DFT results

1. RbFePdF₆ [I4̄]: r2SCAN+U largest atomic moment 3.98 μB, magnetisation 0.00 T, lead of parallel spins over the best other order -4 meV per magnetic atom